Calculated properties

PET-OMAD-S (machine-learned potential) predicts that ordered Si0.25Ge0.75O2 (Immm) has a volume per atom of 9.0 Å³ per atom. DFT (PBEsol) predicts that ordered CuSe0.5Te0.5 (P-6m2) (+1.6% uniaxial strain along [0001]) has a DOS within ~0.2 eV of E_F of 0.546 states/eV per atom, an average band velocity magnitude at E_F of 6.742 10⁵ m/s, a strain-induced change in total energy of 0.964 meV atom⁻¹ and a uniaxial tensile stress (negative in compression) of 0.945 GPa. MACE-MPA-0 (machine-learned potential) predicts that PdPtNi (P3m1) has a ΔH_f of -0.01 eV atom⁻¹. DFT (PBE) predicts that a 2D sheet of Zn2NBr (+2% biaxial strain in its plane) (remark: without LO-TO splitting) has a top zone-centre optical mode of 587 cm⁻¹.